At the r²SCAN level, Sc3Si (space group P4_2/n, tetragonal) shows a formation energy of -0.50 eV per atom.

At the r²SCAN level, ZrTi2Ni (space group Cmcm, orthorhombic) shows a formation energy of -0.22 eV per atom.

At the r²SCAN level, La3NiRh6Pt2 (space group R-3m) shows a formation energy of -0.64 eV per atom.

According to r²SCAN, YCuSn (space group P6_3mc, hexagonal) has a formation energy of -0.67 eV per atom.

According to r²SCAN, RhIrPt (space group P4/nmm) has a formation energy of -0.03 eV per atom.

At the r2SCAN+rVV10 level, Ba2Sn4Bi5 (space group C2/m, monoclinic) shows a formation energy of -0.31 eV per atom.

At the r²SCAN level, Na3NiMn3S8 (space group R-3m, rhombohedral) shows a formation energy of -0.94 eV per atom.

At the r²SCAN level, Sr2Cu4SnAs3 (space group P-4m2) shows a formation energy of -0.56 eV per atom.

At the r²SCAN level, RaTiGe3O9 (space group P-6c2, hexagonal) shows a formation energy of -2.39 eV per atom.

According to r²SCAN, Ca3YB24 (space group Cmmm, orthorhombic) has a formation energy of -0.48 eV per atom.

At the r2SCAN+rVV10 level, Ce3BiTe2 (space group P-3m1, trigonal) shows a formation energy of -1.51 eV per atom.

At the r²SCAN level, VFe2Rh3 (space group Cmmm) shows a formation energy of -0.27 eV per atom.

At the r²SCAN level, TiFe14Ga (space group Cmmm, orthorhombic) shows a formation energy of -0.07 eV per atom.

According to r²SCAN, Sr2Rh4Ge3Sb (space group P-4m2) has a formation energy of -0.75 eV per atom.

At the r²SCAN level, BaNiNp2S4 (space group Cmcm) shows a formation energy of -1.94 eV per atom.

According to r²SCAN, Ti8GeSi7 (space group P-1, triclinic) has a formation energy of -0.77 eV per atom.

According to r2SCAN+rVV10, C7H10N2 (space group P21/c) has a formation energy of -0.12 eV per atom.

At the r²SCAN level, Y3Ru3Ga8 (space group Immm, orthorhombic) shows a formation energy of -0.60 eV per atom.

According to r2SCAN+rVV10, C6H6ClNO2 (space group P2_1/c, monoclinic) has a formation energy of -0.24 eV per atom.

According to r²SCAN, Hf6In2Al (space group P-62m, hexagonal) has a formation energy of -0.22 eV per atom.

According to r²SCAN, Pd6Cu5As (space group Immm, orthorhombic) has a formation energy of -0.20 eV per atom.

At the r2SCAN+rVV10 level, Bi2Te2BrCl (space group P3m1, trigonal) shows a formation energy of -0.63 eV per atom.

At the r²SCAN level, GaAsO4·H2O (space group C2/c, monoclinic) shows a formation energy of -1.46 eV per atom.

According to r2SCAN+rVV10, Ba3Cu4Sb4 (space group C2/m, monoclinic) has a formation energy of -0.68 eV per atom.